SnAu6La2 [P-3m1] was studied in r2SCAN meta-GGA, where its modulus of rigidity (G) equals 17 GPa and its Young's modulus E equals 47 GPa. CeNaSe2 [R-3m] was studied in r2SCAN meta-GGA, where its modulus of rigidity (G) equals 23 GPa and its Young's modulus E equals 56 GPa. MnGaF5 [C2/c] was studied in r²SCAN+rVV10, where its modulus of rigidity (G) equals 32 GPa and its Young's modulus E equals 85 GPa. CoFeTiSi [F-43m] was studied in r2SCAN meta-GGA, where its modulus of rigidity (G) equals 128 GPa and its Young's modulus E equals 318 GPa.